Q: What does DFT (r2SCAN) give for ZrNbMo2 (#123)?
A: The interband ε2 (3 eV) is 20 and the interband ε2 (5 eV) is 17.

Q: What does DFT (r2SCAN) give for Cu3Au2Ga2 (#12)?
A: The interband ε2 (3 eV) is 10 and the interband ε2 (5 eV) is 5.6.